Computed values

Calculations on Ir self-diffusion along the Σ5 (001) twist grain boundary in fcc Ir with DFT (r2SCAN) (remark: this method missed its lab check) yield an Ir vacancy migration energy along [310] of 1.15 eV and an Ir vacancy migration energy along [-130] of 1.15 eV.
Calculations on Ir self-diffusion along the coincidence interface of Ir(111) with Al-terminated α-Al2O3(0001) (matched at 3:1 surface cells, rotated by 30°, Al2O3 strained by -1.1% and -1.1%) with DFT (PBEsol) (remark: the same calculation in r2SCAN missed its lab check; an idealized interface; the cell's two interfaces act on each other across the thin layer) yield an Ir vacancy migration energy along [-101] of 2.53 eV, an Ir vacancy migration energy along [1-21] of 2.53 eV, an iridium self-interstitial migration barrier, [-101] direction of 2.38 eV and an iridium self-interstitial migration barrier, [1-21] direction of 2.38 eV.
With DFT (r2SCAN), we obtain for Ir self-diffusion along the coincidence interface of Ir(111) with N-terminated wurtzite AlN(000-1) (matched at 4:3 surface cells, rotated by 30°, AlN strained by 1% and 1%) (remark: this method missed its lab check; an idealized interface) an Ir vacancy migration energy along [-101] of 1.46 eV, an Ir vacancy migration energy along [1-21] of 1.46 eV, an iridium self-interstitial migration barrier, [-101] direction of 2.36 eV and an iridium self-interstitial migration barrier, [1-21] direction of 2.36 eV.
Calculations on Ir self-diffusion along the coincidence interface of Ir(111) with Ti(0001) (matched at 16:13 surface cells, rotated by 13.9°, Ti strained by 2.7% and 2.7%) with DFT (PBEsol) (remark: the same calculation in r2SCAN missed its lab check; an idealized interface; metastable, as the host can rebuild around the defect; the interface's composition is only metastable; a lower structure of the clean boundary exists) yield an Ir vacancy migration energy along [-101] of 1.96 eV, an Ir vacancy migration energy along [1-21] of 1.96 eV, an iridium self-interstitial migration barrier, [-101] direction of 0.98 eV and an iridium self-interstitial migration barrier, [1-21] direction of 0.98 eV.
Calculations on Ir self-diffusion along the coincidence interface of Ir(111) with N-terminated WC-type TaN(0001) (matched at 16:13 surface cells, rotated by 13.9°, TaN strained by 2.7% and 2.7%) with RPBE (remark: the same calculation in r2SCAN missed its lab check; an idealized interface) yield an Ir vacancy migration energy along [-101] of 1.77 eV, an Ir vacancy migration energy along [1-21] of 1.77 eV, an iridium self-interstitial migration barrier, [-101] direction of 1.71 eV and an iridium self-interstitial migration barrier, [1-21] direction of 1.71 eV.
With r2SCAN+rVV10, we obtain for Ir self-diffusion along the coincidence interface of Ir(111) with two sheets of graphene (matched at 13:16 surface cells, rotated by 13.9°, graphene strained by -0.5% and -0.5%) (remark: the same calculation in r2SCAN missed its lab check; an idealized interface) an Ir vacancy migration energy along [-101] of 2.35 eV, an Ir vacancy migration energy along [1-21] of 2.35 eV, an iridium self-interstitial migration barrier, [-101] direction of 0.88 eV and an iridium self-interstitial migration barrier, [1-21] direction of 0.88 eV.